First-principles data

crystal; space group; system; method; result
Ag2IrI6; R-3, No. 148; -; r2SCAN+D3(BJ); formation enthalpy -0.4 eV atom⁻¹
CeCuO3; R-3c; -; SevenNet-l3i5 (machine-learned potential); minimum optical phonon frequency ω_min at the Γ point (imaginary modes negative) -103.0 cm-1
PuIr3B2; P6/mmm; +1.6% biaxial strain in the (0001) plane; DFT (PBEsol); "lattice parameter a 5.708 Å; c 2.859 Å; crystal density 17.34 g/cc; mean distance to the closest neighbouring atom 2.294 Å; min. B–1NN distance 2.181 Å; distance from B to its farthest first-shell neighbor 2.181 Å"
Ni4InSn2Sb; I4/mmm; -; MACE-MPA-0 (machine-learned potential); minimum optical phonon frequency ω_min at the Γ point (imaginary modes negative) -99.48 cm-1